intermetallic CaYPdAg (space group F4̄3m) by TPSS -> atomic volume 22.6 A^3/atom
PbWS₄ (lead tungsten sulfide) (space group P1) by optB88-vdW -> average DOS within approximately ±0.4 eV of the Fermi level 0.498 states/eV per atom
Co₂CaSiSb (space group I4mm), +2.4% (001) biaxial strain by DFT (PBEsol) -> atomic volume 17.0 A^3/atom
Zr₃N₄ (zirconium nitride) (space group R3̄m) by DFT (r2SCAN) -> lowest zone-center optical phonon frequency (negative if imaginary) 79.80 cm⁻¹, isotropic average of the lattice thermal conductivity tensor at room temperature 6.742 W/m-K, κ_lat ⊥ c at room temperature 7.279 W/m-K, κl,avg (300 K, no isotope scattering) 6.797 W/m-K
AgNi₂VS₄ (silver nickel vanadium sulfide) (space group P4̄2m), ε_[110] = +2.4%, uniaxial by r2SCAN+rVV10 -> magnetization M 0.25 μB/atom
CoNi3Cu2 (space group P3m1) by DFT (PBEsol) -> average DOS within approximately ±0.2 eV of the Fermi level 0.968 states/eV per atom, spin polarization near the Fermi level -61.09 %, G_Hill 91.90 GPa, aggregate Young's modulus Y (VRH) 240.8 GPa, elastic constant C11 376.8 GPa, elastic constant C12 149.4 GPa
Hg₄CdSe₄Te (space group Cm) by Stillinger-Weber (force field) -> K0 50 GPa
intermetallic NbNi₂Al₃ (space group P4/mmm) by PET-OMat-S (machine-learned potential) -> K0 155 GPa
TiIr (space group P4/mmm) by AM05 -> average DOS within approximately ±0.2 eV of the Fermi level 0.981 states/eV per atom, mean carrier speed at the Fermi energy 4.254 10⁵ m/s
RbK5P2 (space group P3m1) by hybrid DFT (HSE06) -> ΔEf -0.22 eV atom⁻¹
MgCdSe₂ (magnesium cadmium selenide) (space group Pmmn) by PET-OMat-S (machine-learned potential) -> atomic volume 22.4 A^3/atom
intermetallic Zr₂TiRh (space group P4/mmm) by hybrid DFT (HSE06) -> lowest zone-center optical phonon frequency (negative if imaginary) 106.0 cm⁻¹
HfRb₂Cl₂Br₄ (space group C2/m) by HISS -> calculated Eg (direct) 4.962 eV
AgBaF₃ (silver barium fluoride) (space group Pm3̄m) by DFT (PBEsol) -> atomic volume 18.0 A^3/atom
MnSr₂TeO₆ (space group I4/m) by DFT (r2SCAN) (remark: not the ground state) -> ΔEf -2.33 eV atom⁻¹
BeZn2SeTe2 (space group P63mc) by MACE-MPA-0 (machine-learned potential) -> lowest zone-center optical phonon frequency (negative if imaginary) 26.76 cm⁻¹